DFT results

1. CsAlTe2 (I4/mcm): evGW@r2SCAN computed band gap 3.6 eV
2. Ta₂TiWC₃ (R3m): HSE computed band gap 0.0 eV